strontianite (SrCO3) [Pnma] | r²SCAN | density 3.80 g/cm³ | energy above competing phases -455 meV/atom | cohesive energy 6.05 eV/atom; vs measured: density 3.7 g/cm³ (288 to 298 K)
ordered Mg0.5Zn0.5Ag [No. 225] | r2SCAN+rVV10 | shear modulus 30 GPa | Young's modulus 81 GPa
Al2SiSe [I-42d], temperature: 300 | HSE | lattice thermal conductivity along c at 300 K by the Boltzmann equation in HSE06 17.15 W/(m K)
Ca2MnTiO5 [No. 46] | HSE06, on the structure from r2SCAN+U, of the electrons alone, at long wavelengths | birefringence 0.067 | refractive index 2.039